When isolated Fe atom on free-standing monolayer h-BN with a 55-77 Stone-Wales defect (landing site when arriving from above) is calculated with r²SCAN+rVV10 (remark: the atom heals the defect), the Bader charge of Fe is 0.84 e, the Hirshfeld moment of Fe is 2.04 μB, the net spin moment is 2 μB and the shortest Fe-N distance is 1.77 Å. When one iron atom on an unsupported 1H-phase MoSe$_{2}$ monolayer with one selenium vacancy on the upper side (adsorption minimum, atom coming from beneath the sheet) is calculated with r²SCAN+rVV10, the Bader charge of Fe is 0.68 e, the Hirshfeld moment of Fe is 2.89 μB, the net spin moment is 2 μB, the shortest Fe-Se distance is 2.31 Å and the shortest Fe-Mo distance is 2.64 Å.